DFT results

Calculations on CaYRu2Si4 [Pm] with DFT (r2SCAN) yield a C44 of 69.3 GPa, a C55 of 47.7 GPa, a C66 of 72.9 GPa, a C15 of -6.8 GPa, a C25 of 16.4 GPa and a C35 of -14.4 GPa.
Calculations on C24H16Cd2N14O6 [P-1] with r2SCAN+rVV10 yield a C45 of -2.1 GPa, a C46 of 1.8 GPa and a C56 of -0.9 GPa.
Calculations on Cu2TiSe3 [P21/m] with r2SCAN+rVV10 yield a C44 of 29.0 GPa, a C55 of 20.3 GPa, a C66 of 14.8 GPa, a C15 of 5.6 GPa, a C25 of 10.1 GPa and a C35 of 22.8 GPa.
With DFT (r2SCAN), we obtain for SrCuZnSi2 [I-4m2] a C11 of 159 GPa, a C12 of 34.4 GPa, a C13 of 48.2 GPa, a C33 of 163 GPa, a C44 of 74.6 GPa and a C66 of 48.9 GPa.
Calculations on Nd2W3O12 [C2/c] with DFT (r2SCAN) yield a C44 of 32.8 GPa, a C55 of 25.0 GPa, a C66 of 45.5 GPa, a C15 of -2.7 GPa, a C25 of -6.3 GPa and a C35 of 9.5 GPa.
Calculations on TiTa2V2B6 [Cmmm] with DFT (r2SCAN) yield a C44 of 239 GPa, a C55 of 274 GPa and a C66 of 230 GPa.
With DFT (r2SCAN), we obtain for Sc4SnBiN [Cmcm] a C11 of 177 GPa, a C12 of 42.9 GPa, a C13 of 38.7 GPa, a C22 of 173 GPa, a C23 of 43.3 GPa and a C33 of 176 GPa.
With r2SCAN+rVV10, we obtain for C8H6O2N2S4 [P-1] a C44 of 8.4 GPa, a C55 of 8.7 GPa, a C66 of 12.1 GPa, a C14 of 1.6 GPa, a C15 of -2.5 GPa and a C16 of -3.6 GPa.
With DFT (r2SCAN), we obtain for Sr4Pd2Ga3 [C2/m] a C11 of 48.6 GPa, a C12 of 31.8 GPa, a C13 of 24.3 GPa, a C22 of 70.7 GPa, a C23 of 25.4 GPa and a C33 of 55.0 GPa.
With DFT (r2SCAN), we obtain for La2Mg3Ru2 [C2/m] (remark: elastically unstable) a C46 of -12.4 GPa.
Calculations on BaSrPd2As2 [P-3m1] with r2SCAN+rVV10 yield a C11 of 135 GPa, a C12 of 79.0 GPa, a C13 of 36.9 GPa, a C33 of 92.5 GPa, a C44 of 29.4 GPa and a C14 of 3.4 GPa.
With r2SCAN+rVV10, we obtain for C10H11N3O [Cc] a C44 of 9.5 GPa, a C55 of 5.4 GPa, a C66 of 9.2 GPa, a C15 of 3.1 GPa, a C25 of 4.9 GPa and a C35 of 6.5 GPa.
With r2SCAN+rVV10, we obtain for Ba3InSe4Br [I4/mcm] a C11 of 58.7 GPa, a C12 of 22.5 GPa, a C13 of 26.9 GPa, a C33 of 70.6 GPa, a C44 of 25.0 GPa and a C66 of 23.1 GPa.
Calculations on Sr3Ga2Si4 [C2/m] with DFT (r2SCAN) yield a C11 of 73.4 GPa, a C12 of 46.8 GPa, a C13 of 21.8 GPa, a C22 of 129 GPa, a C23 of 25.1 GPa and a C33 of 109 GPa.
Calculations on Sc6Ge2SeS3 [C2/m] with DFT (r2SCAN) yield a C44 of 82.3 GPa, a C55 of 54.0 GPa, a C66 of 52.5 GPa, a C15 of 13.3 GPa, a C25 of -7.8 GPa and a C35 of -6.4 GPa.
Calculations on CeIrAlH2 [P6_3/mmc] with DFT (r2SCAN) yield a C11 of 169 GPa, a C12 of 119 GPa, a C13 of 60.5 GPa, a C33 of 106 GPa and a C44 of 62.6 GPa.
With DFT (r2SCAN), we obtain for LaPO4 [Cmcm] a C11 of 187 GPa, a C12 of 64.2 GPa, a C13 of 25.6 GPa, a C22 of 231 GPa, a C23 of 63.0 GPa and a C33 of 230 GPa.
Calculations on PtTiS4 [C2/m] with r2SCAN+rVV10 yield a C11 of 37.6 GPa, a C12 of 21.0 GPa, a C13 of 25.1 GPa, a C22 of 167 GPa, a C23 of 22.0 GPa and a C33 of 97.1 GPa.
Calculations on Sc6NiIr5 [Cmmm] with DFT (r2SCAN) yield a C11 of 273 GPa, a C12 of 106 GPa, a C13 of 125 GPa, a C22 of 271 GPa, a C23 of 123 GPa and a C33 of 254 GPa.
With DFT (r2SCAN), we obtain for Sr2Sc4As3O2 [I4/mmm] a C11 of 177 GPa, a C12 of 73.2 GPa, a C13 of 34.4 GPa, a C33 of 109 GPa, a C44 of 45.0 GPa and a C66 of 64.6 GPa.
With DFT (r2SCAN), we obtain for La3FeIn [Pm-3m] a C11 of 80.2 GPa, a C12 of 34.9 GPa and a C44 of 24.9 GPa.
Calculations on MgMnF6 [R-3] with r2SCAN+U yield a C15 of -6.4 GPa.
Calculations on Ca2MgIr2In3 [Cm] with DFT (r2SCAN) yield a C46 of 2.7 GPa.
With r2SCAN+rVV10, we obtain for SrAgBi [P6_3/mmc] a C11 of 107 GPa, a C12 of 43.8 GPa, a C13 of 20.2 GPa, a C33 of 49.7 GPa and a C44 of 23.7 GPa.
With DFT (r2SCAN), we obtain for Fe5Ga [C2/m] a C44 of 114 GPa, a C55 of 109 GPa, a C66 of 46.1 GPa, a C15 of 24.9 GPa, a C25 of 25.6 GPa and a C35 of -47.2 GPa.
With r2SCAN+U, we obtain for Ca4Mn2Al2O11 [Fmmm] a C44 of 103 GPa, a C55 of 94.7 GPa and a C66 of 81.0 GPa.
With DFT (r2SCAN), we obtain for Zr2CoPdCu2In2 [P-4m2] a C11 of 226 GPa, a C12 of 62.7 GPa, a C13 of 116 GPa, a C33 of 177 GPa, a C44 of 81.2 GPa and a C66 of 34.4 GPa.
Calculations on LaYCo2Sn2C [Cm] with DFT (r2SCAN) yield a C46 of 4.5 GPa.
With r2SCAN+U, we obtain for ZnCoP2O7 [P-1] a C44 of 49.7 GPa, a C55 of 48.8 GPa, a C66 of 58.0 GPa, a C14 of 1.5 GPa, a C15 of 4.7 GPa and a C16 of 5.3 GPa.
Calculations on BaAl2GeSi [P3m1] with DFT (r2SCAN) yield a C11 of 122 GPa, a C12 of 29.2 GPa, a C13 of 27.2 GPa, a C33 of 118 GPa, a C44 of 32.9 GPa and a C14 of 11.8 GPa.
With DFT (r2SCAN), we obtain for Er2CuB4O10 [P2_1/c] a C11 of 356 GPa, a C12 of 119 GPa, a C13 of 121 GPa, a C22 of 349 GPa, a C23 of 132 GPa and a C33 of 443 GPa.
With r2SCAN+U, we obtain for BaSrCoF6 [P-31c] a C11 of 88.5 GPa, a C12 of 54.8 GPa, a C13 of 46.7 GPa, a C33 of 49.3 GPa, a C44 of 29.9 GPa and a C15 of 7.1 GPa.